Computed values

[a mean-field microkinetic model on rev-vdW-DF2 (worse than guessing on published processes)] ABC-type thermal ALD of TiAl (A = TiBr4, B = Al(CH3)3, C = H2) on the Al-terminated γ-TiAl(110) surface, doses: 10 Pa for 2 s then 100 Pa for 10 s then 100 Pa for 10 s, with 5 s purges (remark: this model missed its lab check; saturation is unsure, as dense layers rebuild the surface; no growth of TiAl, with solid TiC favoured; that may be false, as this functional puts deposition too far uphill): net number of Al atoms deposited per unit area per cycle at 200 °C = 0.00 atoms/nm², net number of Ti atoms deposited per unit area per cycle at 200 °C = 0.00 atoms/nm²